Calculated properties

Within r²SCAN ΔSCF on r²SCAN+rVV10 geometries, a Ru atom (bonded to 8 C) of intact adsorbed RuCpEt(CO)2 on hydroxylated monoclinic ZrO2 (-111) facet with 4.5 μ-OH groups per nm² (adsorption density 0.75 nm⁻²) (remark: not checked against measurements; less sure for a transition metal in a compound) is found to have a core-level Ru 3d5/2 binding-energy shift (relative to Ru bonded to 8 C in gaseous RuCpEt(CO)2) of -0.18 eV, an initial-state part of the Ru 3d5/2 shift (relative to Ru bonded to 8 C in gaseous RuCpEt(CO)2) of 0.83 eV and a final-state (screening) part of the Ru 3d5/2 shift (relative to Ru bonded to 8 C in gaseous RuCpEt(CO)2) of -1.01 eV.
A surface Ru atom (bonded to H, 6 Al and 4 Ru, and to C and Pt of the adsorbate; 0.3 Å above the adsorbate-free surface's top heavy atom) beside intact adsorbed Pt(MeCp)Me3 on bare RuAl (110) substrate (adsorption density 1.00 nm⁻²) was studied in RPBE ΔSCF on r²SCAN+rVV10 geometries (remark: its lab check passed, but had no case like this; partly dissociated, with a bond stretched by over 18%; at best metastable, as a reacted form is lower), where its Ru 3d5/2 chemical shift referenced to the substrate's own Ru 3d5/2 line equals 0.33 eV.
Within r²SCAN ΔSCF on r²SCAN+rVV10 geometries, a Ru atom (bonded to H and 6 C, and to 2 Si and Ge of the surface) of intact adsorbed Ru(EtCp)2 on bare Si0.5Ge0.5(100), with buckled dimers (p(2×2)) (coverage 0.82 per nm²) (remark: not checked against measurements; one random arrangement of the alloy; partly dissociated, with a bond stretched by over 18%; less sure for a transition metal in a compound) is found to have a core-level Ru 3d5/2 binding-energy shift (relative to Ru bonded to 10 C in gaseous Ru(EtCp)2) of -0.06 eV, an initial-state part of the Ru 3d5/2 shift (relative to Ru bonded to 10 C in gaseous Ru(EtCp)2) of 2.16 eV and a final-state (screening) part of the Ru 3d5/2 shift (relative to Ru bonded to 10 C in gaseous Ru(EtCp)2) of -2.22 eV.